Within RPBE//r2SCAN+rVV10, the etch step (*Si)SiHF2 + HF(g) + H2O(g) → *SiH + H2O(g) + SiHF3(g) (HF breaking the last Si-Si back bond, with H2O as the proton's relay) on Si(111):H with one H per top Si (surface area of 1.15 nm² per cell) (remark: not checked against measurements) is found to have a total co-adsorption energy of the two molecules in the initial state, negative for binding of -0.23 eV, a reaction energy from the separated reactants to the separated products of -1.46 eV, a reaction energy before product desorption, relative to the separated reactants of -1.30 eV and a total desorption energy of both volatile products of -0.16 eV.